{"formula": "Ca4O(PO4)2", "sg": "P21", "case": "S on P's site", "xc": "the study of a defect in HSE06 (with r2SCAN's lattice and size correction)", "donor level below the CBM (HSE06) [eV]": 2.27, "E_A − E_VBM of the defect (HSE06) [eV]": 3.96, "HSE06 trap depth of the deepest defect level, relative to the nearest band edge [eV]": 2.27}
{"formula": "Cu2Ga2Te3S", "sg": "C2", "case": "point defect Li_i", "xc": "the study of a defect in HSE06 (with r2SCAN+rVV10's lattice and size correction)", "donor level below the CBM (HSE06) [eV]": 0.21, "E_A − E_VBM of the defect (HSE06) [eV]": 1.35, "HSE06 trap depth of the deepest defect level, relative to the nearest band edge [eV]": 0.21}
{"formula": "Dy2O3", "sg": "Ia-3", "case": "Nb on Dy's site", "xc": "the study of a defect in HSE06 (with r2SCAN's lattice and size correction)", "remark": "4f levels left out", "donor level below the CBM (HSE06) [eV]": 1.21, "E_A − E_VBM of the defect (HSE06) [eV]": 4.86, "HSE06 trap depth of the deepest defect level, relative to the nearest band edge [eV]": 2.17}
{"formula": "SrHfGeO5", "sg": "C2/c", "case": "point defect Sb_Hf", "xc": "the study of a defect in HSE06 (with r2SCAN's lattice and size correction)", "donor level below the CBM (HSE06) [eV]": 1.36, "E_A − E_VBM of the defect (HSE06) [eV]": 4.15, "HSE06 trap depth of the deepest defect level, relative to the nearest band edge [eV]": 1.36}
{"formula": "Cu2CdSiS4", "sg": "Pmn21", "case": "point defect Na_i", "xc": "a hydrogen-like model (on r2SCAN's band mass)", "remark": "a hydrogen-like estimate", "donor level below the CBM (HSE06) [eV]": 0.04, "HSE06 trap depth of the deepest defect level, relative to the nearest band edge [eV]": 0.04}
{"formula": "In2SnO5 (indium tin oxide)", "sg": "Pnma", "case": "point defect Ir_In", "xc": "the study of a defect in HSE06 (with r2SCAN's lattice and size correction)", "donor level below the CBM (HSE06) [eV]": 0.25, "HSE06 trap depth of the deepest defect level, relative to the nearest band edge [eV]": 1.03}
{"formula": "Ba2Y2O5 (barium yttrium oxide)", "sg": "C2/m", "case": "point defect Rb_Ba", "xc": "the study of a defect in HSE06 (with r2SCAN's lattice and size correction)", "donor level below the CBM (HSE06) [eV]": 3.66, "E_A − E_VBM of the defect (HSE06) [eV]": 0.70, "HSE06 trap depth of the deepest defect level, relative to the nearest band edge [eV]": 0.70}
{"formula": "M-yttrium orthoniobate", "case": "point defect Mo_Nb", "xc": "the study of a defect in HSE06 (with r2SCAN's lattice and size correction)", "donor level below the CBM (HSE06) [eV]": 2.05, "E_A − E_VBM of the defect (HSE06) [eV]": 4.03, "HSE06 trap depth of the deepest defect level, relative to the nearest band edge [eV]": 2.05}
{"formula": "layered lithium niobite", "case": "point defect Ag_i", "xc": "the study of a defect in HSE06 (with r2SCAN's lattice and size correction)", "donor level below the CBM (HSE06) [eV]": 0.70, "E_A − E_VBM of the defect (HSE06) [eV]": 2.02, "HSE06 trap depth of the deepest defect level, relative to the nearest band edge [eV]": 0.70}
{"formula": "Hg2SiS4", "sg": "I-4", "case": "point defect P_S", "xc": "the study of a defect in HSE06 (with r2SCAN+rVV10's lattice and size correction)", "donor level below the CBM (HSE06) [eV]": 1.20, "E_A − E_VBM of the defect (HSE06) [eV]": 1.07, "HSE06 trap depth of the deepest defect level, relative to the nearest band edge [eV]": 1.07}
{"formula": "Na3LiHf2S6 (sodium lithium hafnium sulfide)", "sg": "C2/m", "case": "vanadium incorporated on the hafnium sublattice", "xc": "the study of a defect in HSE06 (with r2SCAN's lattice and size correction)", "donor level below the CBM (HSE06) [eV]": 2.74, "E_A − E_VBM of the defect (HSE06) [eV]": 0.93, "HSE06 trap depth of the deepest defect level, relative to the nearest band edge [eV]": 1.05}
{"formula": "silicon(IV) oxide (SiO2)", "sg": "Pm-3m", "case": "point defect S_Si", "xc": "the study of a defect in HSE06 (with r2SCAN's lattice and size correction)", "donor level below the CBM (HSE06) [eV]": 5.14, "E_A − E_VBM of the defect (HSE06) [eV]": 6.45, "HSE06 trap depth of the deepest defect level, relative to the nearest band edge [eV]": 2.21}
{"formula": "tungsten(IV) selenide (WSe2)", "sg": "P63/mmc", "case": "point defect Tc_W", "xc": "the study of a defect in HSE06 (with r2SCAN+rVV10's lattice and size correction)", "donor level below the CBM (HSE06) [eV]": 0.66, "E_A − E_VBM of the defect (HSE06) [eV]": 1.37, "HSE06 trap depth of the deepest defect level, relative to the nearest band edge [eV]": 0.66}
{"formula": "Na3ErV2O8 (sodium erbium vanadium oxide)", "sg": "P21/c", "case": "point defect Ca_Na", "xc": "the study of a defect in HSE06 (with r2SCAN's lattice and size correction)", "remark": "4f levels left out", "donor level below the CBM (HSE06) [eV]": 1.24, "HSE06 trap depth of the deepest defect level, relative to the nearest band edge [eV]": 1.24}
{"formula": "ZnSnSbAs", "sg": "Cc", "case": "In on Zn's site", "xc": "a hydrogen-like model (on r2SCAN+rVV10's band mass)", "remark": "a hydrogen-like estimate", "donor level below the CBM (HSE06) [eV]": 0.00, "HSE06 trap depth of the deepest defect level, relative to the nearest band edge [eV]": 0.00}
{"formula": "SrIn2Te2Se2", "sg": "Cccm", "case": "point defect Sn_In", "xc": "the study of a defect in HSE06 (with r2SCAN+rVV10's lattice and size correction)", "donor level below the CBM (HSE06) [eV]": 0.68, "E_A − E_VBM of the defect (HSE06) [eV]": 1.54, "HSE06 trap depth of the deepest defect level, relative to the nearest band edge [eV]": 0.68}